Calculated properties

When Al₃Rh₄Cr in Pmmm is calculated with r2SCAN meta-GGA, the second-order elastic constant C44 is 69.4 GPa, the second-order elastic constant C55 is 126 GPa and the second-order elastic constant C66 is 126 GPa.